Simulation summary

- *CH3CH2I → *CH2CH2I + *H on CO*-precovered Ru(0001), 9.8 CO* nm⁻², A = 1.02 nm²: rev-vdW-DF2 (remark: this method missed its lab check on clean surfaces' barriers; any barrier to entering the layer is left out; only an estimate, as no saddle converged; further bonds break past the saddle) E_a,app (from the gas-phase reactant) -0.24 eV
- reaction Ir(MeCp)(cod)* → Ir(MeCp)* + cod* on Ir(111) precovered with 0.6 (MeCp) per nm², 1.61 nm² cell, cod: 1,5-cyclooctadiene: RPBE//rev-vdW-DF2 (remark: DFT didn't follow the whole path) E_a,app (from the gas-phase reactant) 3.04 eV
- reaction Ni(tmeda)Cl2* → NiCl2* + tmeda* on Ni/Si-terminated NiSi(111) precovered with 2.6 Si per nm², 1.54 nm² cell, tmeda: tetramethylethylenediamine: optB88-vdW//rev-vdW-DF2 (remark: the same calculation in rev-vdW-DF2 missed its lab check on clean surfaces' barriers; the saddle has no imaginary mode on a rigid slab; the surface itself rearranges; DFT didn't follow the whole path; further bonds break past the saddle) E_a,app (from the gas-phase reactant) -1.40 eV
- reaction Rh(hfac)(CO)2* → Rh(CF3C(O)CC(CF3)O)(CO)2* + H* on Rh(111) precovered with 11.4 Al per nm², 1.57 nm² cell, hfac: hexafluoroacetylacetonate: RPBE//rev-vdW-DF2 (remark: the layer has a lower arrangement that the search missed; the surface itself rearranges; the layer rearranges into a higher form than its reference, and a lower one may exist; the search may have missed a lower arrangement of the layer) E_a,app (from the gas-phase reactant) -0.82 eV
- H transfer to the surface (Si3H8* → SiH3SiHSiH3* + H*) on the Si-terminated (112) slab of tetragonal WSi2 with a preadsorbed F layer of 14.5 atoms nm⁻², A = 1.24 nm²: RPBE//rev-vdW-DF2 (remark: the layer has a lower arrangement that the search missed; the surface itself rearranges; counts from the reactant's rearranged layer; the top may be too high, as its layer is in a higher form than the reactant's; may include a further rebuilding of the surface) E_a,app (from the gas-phase reactant) 1.76 eV, transition-state energy relative to that on the clean surface, both referenced to the gas phase 1.06 eV
- reaction Cu(P(CH3)3)(acac)* → Cu(CH3C(O)CHC(CH2)O)(P(CH3)3)* + H* on Al-terminated θ-CuAl2(001) precovered with 5.5 C2H5 per nm², 1.83 nm² cell, acac: acetylacetonate: rev-vdW-DF2 (remark: this method missed its lab check on clean surfaces' barriers; the surface itself rearranges; the layer rearranges into a higher form than its reference, and a lower one may exist) E_a,app (from the gas-phase reactant) 0.77 eV
- splitting of surface-bound (CH3)3CNH2 into surface-bound (CH3)3CNH and one H adatom on Mo(110) with C6H5C2H5 preadsorbed at an areal density of 1.7 nm⁻², 1.75 nm² cell, PhEt: ethylbenzene: RPBE//rev-vdW-DF2 (remark: the barrier may be too high, as the path starts above the reactants' lowest state; the layer rearranges into a higher form than its reference, and a lower one may exist; the search may have missed a lower arrangement of the layer; any barrier to entering the layer is left out) E_a,app (from the gas-phase reactant) 1.28 eV
- the reaction Ru(chd)(CO)3* → Ru(cyclo[CH2CHCHCHCHCH])(CO)3* + H* on Al-terminated RuAl(100) precovered with 1.2 chd per nm², 1.61 nm² cell, chd: 1,3-cyclohexadiene: optB88-vdW//rev-vdW-DF2 (remark: the same calculation in rev-vdW-DF2 missed its lab check on clean surfaces' barriers; any barrier to entering the layer is left out) E_a,app (from the gas-phase reactant) -0.43 eV
- reaction Al(EtCp)Cl2* → Al(EtCp)Cl* + Cl* on Al-terminated NiAl(100): optB88-vdW//rev-vdW-DF2 (remark: the same calculation in rev-vdW-DF2 missed its lab check) E_a,app (from the gas-phase reactant) -3.13 eV
- elementary step SiH3N(CH3)2* → N(CH3)2* + SiH3* on the Si-terminated C54-TiSi2(111) slab bearing 1.7 C6H6 species per nm², A = 1.82 nm²: rev-vdW-DF2 (remark: this method missed its lab check on clean surfaces' barriers; the barrier may be too high, as the path starts above the reactants' lowest state; any barrier to entering the layer is left out) E_a,app (from the gas-phase reactant) -0.70 eV
- Cl transfer to the surface (SiCl4* → SiCl3* + Cl*) on the Si-terminated NbSi2(10-12) slab with a preadsorbed F layer of 16.3 atoms nm⁻², A = 1.53 nm²: optB88-vdW//rev-vdW-DF2 (remark: the same calculation in rev-vdW-DF2 missed its lab check on clean surfaces' barriers; the layer has a lower arrangement that the search missed; the barrier may be too high, as the path starts above the reactants' lowest state; the surface itself rearranges; counts from the reactant's rearranged layer; the top may be too high, as its layer is in a higher form than the reactant's; may include a further rebuilding of the surface) E_a,app (from the gas-phase reactant) 2.79 eV, transition-state energy relative to that on the clean surface, both referenced to the gas phase 2.81 eV
- reaction SiH2I2* → SiH2I* + I* on Si-terminated PtSi(011) (axes b < a < c) precovered with 4.4 PF3 per nm², A = 1.58 nm²: RPBE//rev-vdW-DF2 (remark: the layer has a lower arrangement that the search missed; the surface itself rearranges; the layer rearranges into a higher form than its reference, and a lower one may exist; the search may have missed a lower arrangement of the layer; any barrier to entering the layer is left out) E_a,app (from the gas-phase reactant) 2.03 eV
- reaction SiH3N(CH3)2* → N(CH3)2* + SiH3* on Co/Si-terminated CoSi(100) precovered with 1.9 (EtCp) per nm², A = 1.56 nm²: r²SCAN+rVV10//rev-vdW-DF2 (remark: the same calculation in rev-vdW-DF2 missed its lab check on clean surfaces' barriers; the energy of spin polarization is rev-vdW-DF2's; only an estimate, as no saddle converged; the slab's lower magnetic state isn't used) E_a,app (from the gas-phase reactant) -0.68 eV
- the reaction AlH(CH3)2* → Al(CH3)2* + H* on Al-terminated Al3Ti(110) precovered with 15.0 F per nm², 1.4 nm² cell: r²SCAN+rVV10//rev-vdW-DF2 (remark: the same calculation in rev-vdW-DF2 missed its lab check on clean surfaces' barriers; the layer has a lower arrangement that the search missed; the saddle has no imaginary mode on a rigid slab; the surface itself rearranges; may include a further rebuilding of the surface; any barrier to entering the layer is left out) E_a,app (from the gas-phase reactant) -0.83 eV
- reaction H2* → 2 H* on Si-terminated TaSi2(10-12) precovered with 15.7 H per nm², A = 1.53 nm²: optB88-vdW//rev-vdW-DF2 (remark: the same calculation in rev-vdW-DF2 missed its lab check on clean surfaces' barriers; the layer has a lower arrangement that the search missed; the surface itself rearranges; counts from the reactant's rearranged layer; the search may have missed a lower arrangement of the layer; DFT didn't follow the whole path) E_a,app (from the gas-phase reactant) 0.99 eV
- reaction MoH2Cp2* → MoHCp2* + H* on Si-terminated tetragonal MoSi2(112) precovered with 4.8 CH3 per nm², A = 1.65 nm²: RPBE//rev-vdW-DF2 (remark: the surface itself rearranges; the layer rearranges into a higher form than its reference, and a lower one may exist) E_a,app (from the gas-phase reactant) 2.89 eV